Calculated properties

K3Na3AlO4F (P6_3mc) by r²SCAN -> magnetic moment per atom 0.00 μB per atom
Lu6Ni16Ge7 (Fm-3m) by r²SCAN -> magnetic moment per atom 0.00 μB per atom
BaLuYSn2Se (Amm2) by r2SCAN+rVV10 -> magnetic moment per atom 0.00 μB per atom
Na2La2Mn2AlO10 (I4mm) by r²SCAN -> magnetic moment per atom 0.00 μB per atom
LiZr2Ag2Al (P4/mmm) by r²SCAN -> magnetic moment per atom 0.00 μB per atom
Co2CuAl (I4/mmm) by r²SCAN (remark: the magnetic order is undecided) -> magnetic moment per atom 0.72 μB per atom
Ca2Zr3Ge4 (Pnma) by r²SCAN -> magnetic moment per atom 0.00 μB per atom
chalcocyanite (copper sulphate) by r2SCAN+U+rVV10 -> magnetic moment per atom 0.00 μB per atom
V5W4S (Amm2) by PBEsol -> magnetic moment per atom 0.00 μB per atom
TaNbC (P3m1) by r²SCAN -> magnetic moment per atom 0.00 μB per atom
Ba8SnO6 (I4/mmm) by r²SCAN -> magnetic moment per atom 0.00 μB per atom
Ba15PbThSn15O48 (P1) by B3LYP -> magnetic moment per atom 0.00 μB per atom